DFT results

clean AlN(10-10), C atom (in C2H6N; bonded to 3 H and N; C-N 1.42 Å) of reacted W(NtBu)2(NMe2)2 (split into C10H24N3W (on Al and N) and C2H6N (on Al)), surface coverage 0.59 nm⁻² / r²SCAN on r²SCAN+rVV10 geometries (remark: other products may be lower) / atoms-in-molecules (AIM) charge on C in the ground state 0.38 e / final-state Bader charge of C, including the core-hole charge -0.73 e / adsorbate Bader electron gain in the core-hole state (overstates charge transfer) 0.16
clean α-Al2O3(1-102), C atom (bonded to H and 2 C) of intact adsorbed acetylacetone (enol), surface coverage 0.82 nm⁻² / r²SCAN on r²SCAN+rVV10 geometries (remark: at best metastable, as a reacted form is lower) / atoms-in-molecules (AIM) charge on C in the ground state 0.18 e / final-state Bader charge of C, including the core-hole charge -1.27 e / adsorbate Bader electron gain in the core-hole state (overstates charge transfer) 0.19
clean MgO(100), C atom (bonded to 3 H and N; one of 8 alike) of intact adsorbed Zr(NMe2)4, surface coverage 0.71 nm⁻² / r²SCAN on r²SCAN+rVV10 geometries / atoms-in-molecules (AIM) charge on C in the ground state 0.39 e / final-state Bader charge of C, including the core-hole charge -0.77 e / adsorbate Bader electron gain in the core-hole state (overstates charge transfer) 0.11 / range of initial-state C 1s core-level shifts among like atoms (max − min) 0.51 eV
bare Cu(111) slab, C atom (bonded to 3 H and N; one of 6 alike) of intact adsorbed SiMe(NMe2)3, surface coverage 1.14 nm⁻² / r²SCAN on r²SCAN+rVV10 geometries / atoms-in-molecules (AIM) charge on C in the ground state 0.28 e / range of initial-state C 1s core-level shifts among like atoms (max − min) 0.24 eV
amorphous Ta2O5 bearing 4.7 OH groups per square nanometer, C atom (bonded to 3 H and C) of intact adsorbed acetic acid, surface coverage 0.79 nm⁻² / r²SCAN on r²SCAN+rVV10 geometries (remark: one small patch, and a learned potential made the glass; the surface is metastable, as it has a lower form; at best metastable, as a reacted form is lower) / atoms-in-molecules (AIM) charge on C in the ground state -0.04 e / final-state Bader charge of C, including the core-hole charge -1.12 e / adsorbate Bader electron gain in the core-hole state (overstates charge transfer) 0.11
α-cristobalite SiO2(101) with 4.9 F per nm², C atom (in C9H17N2Zr; bonded to 3 H and N; one of 4 alike) of reacted ZrCp(NMe2)3 (split into C9H17FN2Zr (with F from the slab, with no bond to the surface) and C2H6N (on Si)), coverage 0.61 per nm² / r²SCAN on r²SCAN+rVV10 geometries (remark: other products may be lower) / atoms-in-molecules (AIM) charge on C in the ground state 0.47 e / final-state Bader charge of C, including the core-hole charge -0.72 e / adsorbate Bader electron gain in the core-hole state (overstates charge transfer) 0.06 / range of initial-state C 1s core-level shifts among like atoms (max − min) 0.35 eV
amorphous HfO2 bearing 6.7 OH groups per square nanometer, C atom (bonded to 3 H and F) of intact adsorbed CH3F, surface coverage 0.84 nm⁻² / r²SCAN on r²SCAN+rVV10 geometries (remark: one small patch, and a learned potential made the glass; less sure, as electrons probably drifted into a level that the hole pulls down) / final-state Bader charge of C, including the core-hole charge -0.51 e / adsorbate Bader electron gain in the core-hole state (overstates charge transfer) 0.15
bare Ta(110), C atom (in C6H14NSi; bonded to 3 H and C; one of 4 alike) of reacted SiH3(NiPr2) (split into C6H14NSi (on Ta) and 3 × H (on Ta)), coverage 0.81 per nm² / r²SCAN on r²SCAN+rVV10 geometries (remark: other products may be lower; the hole is probably overscreened in this small cell; a charge-transfer final state, so the main line may lie higher) / final-state Bader charge of C, including the core-hole charge -1.08 e / adsorbate Bader electron gain in the core-hole state (overstates charge transfer) 0.52